DFT results

mBEEF gives ordered Ca2NCl0.5I0.5 (space group R-3m) a formation energy from the elements of -1.52 eV per atom.